{"formula": "2H-gallium monosulfide", "case": "+4.5% biaxial strain in the (0001) plane, other dimensions held", "xc": "HSE06@PBE", "theoretical minimum direct band gap [eV]": 1.583, "expt.": "unstrained GaS (hexagonal, P63/mmc): smallest direct gap 3.05 eV"}
{"formula": "LaBiAl2O6", "sg": "R32", "case": "at 7.5 GPa", "xc": "DFT-PBEsol", "cell length a [Å]": 5.293, "c lattice constant [Å]": 12.84, "mass density [g cm⁻³]": 7.960, "average nearest-neighbor distance [Å]": 1.985, "avg. NN distance at the Al site (6 neighbors) [Å]": 1.880}
{"formula": "SnZn2O3", "sg": "Cm", "xc": "SevenNet-0 (machine-learned potential)", "E_form [eV per atom]": -1.3}
{"formula": "W4S3Se5", "sg": "P3m1", "case": "P3m1 order with 10% unlike pairs", "xc": "PET-OMAD-S+D3(BJ) (machine-learned potential)", "atomic volume [Å³/atom]": 18}
{"formula": "Ge6SSe5", "sg": "P2/m", "xc": "SevenNet-l3i5 (machine-learned potential)", "E_form [eV per atom]": -0.2}
{"formula": "ScInN2", "sg": "R-3m", "xc": "DFT-PBE", "single-crystal elastic constant C13 [GPa]": 88.83, "single-crystal elastic constant C33 [GPa]": 339.5, "single-crystal elastic constant C44 [GPa]": 76.88, "Poisson's ratio νH in the Hill approximation": 0.264, "speed of sound (longitudinal, polycrystalline) [km/s]": 7.023, "shear sound speed (polycrystalline) [km/s]": 3.978}
{"formula": "HfZr3N4", "sg": "P4/mmm", "xc": "rSCAN", "remark": "doubtful: it includes the strain energy of another functional's geometry", "E_form [eV per atom]": -2.0}
{"formula": "TaW5N6", "sg": "P3m1", "case": "on the lattice of TaNb5N6", "xc": "DFT-PBE", "near-Fermi-level density of states (DOS, window half-width ≈ 0.4 eV) [states/eV per atom]": 0.752}
{"formula": "Hf2CSi", "sg": "Pmmn", "xc": "DFT-PBE", "near-Fermi-level density of states (DOS, window half-width ≈ 0.2 eV) [states/eV per atom]": 0.269}
{"formula": "Li2AuGa", "sg": "F-43m", "xc": "rSCAN", "near-Fermi-level density of states (DOS, window half-width ≈ 0.2 eV) [states/eV per atom]": 0.283, "average Fermi velocity [10⁵ m/s]": 10.81}
{"formula": "fcc elemental antimony", "sg": "Fm-3m", "xc": "DFT-PBE", "near-Fermi-level density of states (DOS, window half-width ≈ 0.2 eV) [states/eV per atom]": 0.717, "average Fermi velocity [10⁵ m/s]": 13.45}
{"formula": "LaGaCuS4", "sg": "I4mm", "case": "at 15 GPa", "xc": "DFT-PBEsol", "near-Fermi-level density of states (DOS, window half-width ≈ 0.2 eV) [states/eV per atom]": 0.374}
{"formula": "MgZnO2", "sg": "P3m1", "xc": "DFT-PBEsol", "static dielectric constant ε0": 8}
{"formula": "GeSiS4", "sg": "I-4", "case": "+2% biaxial strain in the (001) plane, other dimensions held", "xc": "HSE06@PBE", "theoretical electronic band gap [eV]": 3.5}
{"formula": "CaCdZn2O4", "sg": "Amm2", "case": "+3% biaxial strain in the (010) plane, other dimensions held", "xc": "PBEsol+SOC", "theoretical minimum direct band gap [eV]": 0.676}
{"formula": "TaMoCuAl5", "sg": "P4/mmm", "case": "-1% biaxial strain in the (001) plane", "xc": "EAM (force field)", "atomic volume [Å³/atom]": 16}